DFT results

Task: estimate the DFT-r2SCAN result for CoFe5(100) in Cmmm.
Answer: work function Φ 4.88 eV

Q: What does DFT-HSE06 give for ReSc6O12 in R-3?
A: The calculated VBM–CBM gap is 1.59 eV.

Task: estimate the DFT-r2SCAN result for the neutral point defect V_O in TiNi2O4 in P4122 (oxygen-rich environment).
Answer: defect formation energy 4.51 eV

Q: What does DFT-r2SCAN give for the neutral point defect V_Ca in Ag3MgCa2 in P21/m (calcium-rich environment)?
A: The defect formation energy is 1.98 eV.

Q: What does HSE06+D3 give for GeAs in C2/m?
A: The formation energy per atom is -0.04 eV atom⁻¹.

Task: estimate the DFT-r2SCAN result for ZnGeF6(01-12) in R-3.
Answer: ionization potential (IP) 10.33 eV

Q: What does DFT-r2SCAN give for Tl2Zr3Se6 in C2/m?
A: The density is 6.35 g/cc, the formation energy with respect to competing phases is 16 meV atom⁻¹, the E_coh is 4.61 eV atom⁻¹ and the DOS at the Fermi level is 0.41 per eV per atom.

Task: estimate the DFT-r2SCAN result for Al3Fe8 in C2/m.
Answer: max. atomic moment 2.69 μB, saturation magnetic polarisation Js 1.71 T, absolute spin polarisation at the Fermi level 29 % and FM stabilisation energy against the most favourable competing order 64 meV per magnetic atom